Within LAK on r2SCAN geometries, an O atom (bonded to 2 In and 1 Zn; 2.94 Å from the defect) at an O vacancy holding one H (charge +1; as H on metal; the missing O was bonded to 2 In and 2 Ga; nearest metals Ga at 1.8 Å, In at 2.1 Å, Ga at 2.3 Å, In at 2.5 Å and In at 3.6 Å) in amorphous InGaZnO4 (cooled at 270 K/ps) (remark: such values missed their lab check; a learned potential made the glass) is found to have a ¹⁷O quadrupolar coupling constant C_Q of 5.66 MHz.

Within PBEsol on r2SCAN+rVV10 geometries, paired Y_Zr and V_O at the 180° DW on (100) in o-ZrO2 (Pca2_1) (wall: tetragonal pattern retained and polar layers in register, charge: +1, defect positions: (0, 0, 0) and (0.25, -0.25, 0.25) in nonpolar parent cell, site: O (CN 3), wall area per complex: 51 Å²) (remark: not checked against measurements; the defect changes its form as the wall passes; a layer can be half reversed, so the wall's places are only nominal; the wall slides freely from some places; the fixed cell favours places midway through a step; the wall is held partway through a step, so it depends on the defects' spacing; uncorrected for its images' field, which can attract the wall) is found to have a trapping energy of the defect at the domain wall, positive if attractive of 0.426 eV.

Re on Sc's site in ScAl7N8 in Cm (an ordered alloy) was studied in DD-RSH-CAM (remark: spin-orbit coupling matters here, and is left out; less sure for a partly filled d or f shell; a charge may not be stable), where its (-2/-1) defect level above the top of the valence band equals 5.73 eV and its (-2/-1) defect level below the bottom of the conduction band equals 0.29 eV.

Within r2SCAN+rVV10, bare β-Ga2O3(010) (remark: the surface is metastable, as it has a lower form; a thin slab's edges, which may be those of its other face) is found to have an energy of the top of the valence band relative to the vacuum level of -6.42 eV and a conduction band edge position with respect to the vacuum level of -4.49 eV.

Within DFT-HSE06, Ag substituting for Hf (AgHf) in monoclinic HfO2 (total spin moment of 1 μB in the +2 charge state and 0 μB in the +1 charge state, with a metastable structure in the +1 charge state) (remark: such energies were too low in their lab check) is found to have a vertical transition energy for radiative electron capture, initial charge state +2 of 4.33 eV.

An O atom (bonded to 2 In, 1 Ga and 1 Zn; 3.92 Å from the defect) at interstitial H (charge +1; as a hydroxyl; nearest metals Ga at 2.5 Å, Ga at 2.5 Å, In at 2.6 Å, Ga at 2.9 Å and Ga at 3.3 Å) in a-In–Ga–Zn–O with cation ratio In:Ga:Zn = 1:2:1 was studied in DFT-r2SCAN (remark: not checked against measurements; a learned potential made the glass; without the cell's charged background, about 0.2 eV higher per unit of positive charge; with the core hole its sign may differ), where its O 1s binding energy shift in the initial-state approximation, relative to the O mean in the pristine film equals 0.15 eV and its ΔEB(O 1s, initial state) with respect to the same site in the defect-free cell equals 0.20 eV.

Within harmonic transition-state theory on RPBE//rev-vdW-DF2, the reaction Al(N(CH3)2)2(acac)* → Al(N(CH3)2)(acac)* + N(CH3)2* on Al/Rh-terminated RhAl(110) (acac: acetylacetonate) (remark: the reactant is unbound in this method, so this means little) is found to have a log10 k_fwd (s⁻¹) at 200 °C of 13.0, a log10 k_fwd (s⁻¹) at 300 °C of 13.1 and a log10 k_fwd (s⁻¹) at 400 °C of 13.1.

Within transition-state theory on optB88-vdW//r2SCAN+rVV10, the reaction Hf(NMe2)4 → C8H23HfN4* + H* (by C-H scission; Hf(NMe2)4 = tetrakis(dimethylamido)hafnium) at a full inhibitor layer of bis(dimethylamino)dimethylsilane (bound by SiMe2(NMe2)2 → SiC6H17N2* + ½ H2; 1.2 per nm²) on bare Pt(111) slab (surface cell area 1.67 nm², p = 10 Pa) (remark: not checked against measurements; an unconfirmed saddle; assumes that the H is carried off; other bonds change too; with estimated vibrations) is found to have a log10 of the net rate per site in s⁻¹ at 150 °C, ignoring competing reactions of 2.1, a log10 of the net rate per site in s⁻¹ at 250 °C, ignoring competing reactions of 0.5 and a log10 of the net rate per site in s⁻¹ at 350 °C, ignoring competing reactions of -0.5.

An N atom (in a molecule with no bond to the surface; bonded to 2 C and Sn) of intact adsorbed Sn(NMe2)4 on α-cristobalite SiO2 (101) with silanol number αOH = 4.9 nm⁻² (single silanols) (surface coverage 0.61 nm⁻²) was studied in r2SCAN ΔSCF on r2SCAN+rVV10 geometries (remark: not checked against measurements), where its N 1s binding energy shift with respect to N bound to 2 C and one Sn in gas-phase TDMASn equals 0.88 eV, its N 1s XPS binding energy shift due to initial-state effects, relative to N attached to 2 C and Sn in tetrakis(dimethylamino)tin (TDMASn) vapor equals 1.43 eV and its final-state (screening) part of the N 1s shift (relative to N bonded to 2 C and Sn in gaseous Sn(NMe2)4) equals -0.55 eV.

Within r2SCAN with semicore states, a Zn atom (bonded to 3 O at 1.84 to 1.96 Å) in a-In–Ga–Zn–O with cation ratio In:Ga:Zn = 2:1:1 (defect-free, melt-quenched sample 6) (remark: such values missed their lab check; a learned potential made the glass) is found to have a ⁶⁷Zn quadrupole coupling C_Q (eQV_zz/h) of 55.5 MHz.

The reaction O-H* + MoO2Cl2 → O-MoO2Cl* + HCl at a full inhibitor layer of tris(dimethylamino)(methyl)silane (bound by SiMe(NMe2)3 + H* → SiC5H15N2* + C2H7N; 1.8 per nm²), less one molecule per cell, on amorphous Al2O3 with 7.2 OH per nm² (1.11 nm² cell) was studied in r2SCAN+rVV10 (remark: one patch of a glass that a learned potential made; other bonds change too; the slab has a lower form), where its H–Cl distance between the reacting atoms in the transition state equals 1.52 Å, its Mo–O distance between the reacting atoms in the transition state equals 1.90 Å, its O–H distance between the reacting atoms in the transition state equals 1.25 Å and its Mo–Cl distance between the reacting atoms in the transition state equals 3.03 Å.

Within PBEsol (partly with r2SCAN force constants) + T-matrix and Boltzmann transport, Ni substituting for C (NiC) in β-SiC (q = +2, Ni relaxed into a vacancy–Ni_i-like complex, phonon–electron scattering omitted, n_def = 1 × 10^20 cm^-3) (remark: the same calculation in r2SCAN missed its lab check on dopants that give free carriers; the defect's scattering is probably a little low; from a small supercell, whose images affect the defect strongly) is found to have a mode-averaged phonon-defect scattering rate at 2 THz with only the interatomic force constants (IFCs) perturbed of 0.71 ns⁻¹, a mode-averaged phonon-defect scattering rate at 3 THz with only the interatomic force constants (IFCs) perturbed of 6.1 ns⁻¹, a mode-averaged phonon-defect scattering rate at 4 THz with only the interatomic force constants (IFCs) perturbed of 67 ns⁻¹, a mode-averaged phonon-defect scattering rate at 6 THz with only the interatomic force constants (IFCs) perturbed of 110 ns⁻¹, a mode-averaged phonon-defect scattering rate at 8 THz with only the interatomic force constants (IFCs) perturbed of 140 ns⁻¹ and a mode-averaged phonon-defect scattering rate at 12 THz with only the interatomic force constants (IFCs) perturbed of 130 ns⁻¹.

wurtzite GaN doped with 8.33% Gd on the cation sites ((0001)-oriented film at -2% biaxial strain, single Ga44Gd4N48 special quasirandom structure, monodomain) was studied in r2SCAN+rVV10 (remark: not checked against measurements), where its piezoelectric tensor element e33 equals 0.70 C m⁻², its piezoelectric tensor element e31 equals -0.64 C m⁻², its piezoelectric tensor element e15 equals -0.44 C m⁻² and its effective piezoelectric stress coefficient e31,f of a clamped film equals -0.87 C m⁻².

Within DFT-r2SCAN, substitutional F on the O site in amorphous Ga-Zn-O (Ga:Zn = 5:1) (net charge +1, twofold-coordinated fluoride, F–Ga distances 1.89 and 1.97 Å) (remark: a learned potential made the glass) is found to have an ω_max of the defect (harmonic, host fixed) of 496 cm^-1 and a net atomic charge of that F from Bader analysis of -0.79 e.

The etch step (*N)2(*NH)Si(OCH3) + HF(g) → (*N)2(*NH)SiF + CH3OH(g) (HF replacing OCH3) on β-Si3N4(0001) with surface group densities of 6.0 nm⁻² for NH2 and 6.0 nm⁻² for NH (1.50 nm² slab model) was studied in r2SCAN+rVV10 (remark: not checked against measurements), where its pre-reaction adsorption energy (negative = favorable) equals -0.72 eV, its E(separated products) − E(separated reactants) equals -0.49 eV, its ΔE_rxn from isolated reactants to adsorbed products (before desorption) equals -0.96 eV and its desorption energy of the gas-phase product equals 0.47 eV.

Within DFT-r2SCAN, an extra Mg atom in amorphous GeO2 (mean over cells' lowest sites) (remark: not checked against measurements; a learned potential made the glass; a charge between them is left out, as it didn't stay on the guest) is found to have a (0/+2) defect level above the top of the valence band of 2.28 eV.